Calculated properties

At the r2SCAN level, Ag3Cu3Sn2 [Pmm2] (-2% biaxial strain in the (001) plane) shows a volume of 16.4 Å³/atom.
At the PBEsol level, SnSi3O8 [C2] shows a volume of 15.6 Å³/atom.
According to PBEsol, TiNb2CN2 [Imm2] has a volume of 10.3 Å³/atom.
At the r2SCAN level, wurtzite BeSe [P63mc] shows a volume of 17.3 Å³/atom.